Calculated properties

Crystal & Symmetry & System & Method & Result \\
\hline
TiAuIn & #194 & - & HSE06 & lowest zone-centre optic mode frequency (negative when imaginary) 54.14 1/cm \\
Ti$_{5}$Ga & #65 & uniaxially strained by +1% along [001] & r²SCAN & largest Ti–ligand distance in the first coordination shell 2.903 Å \\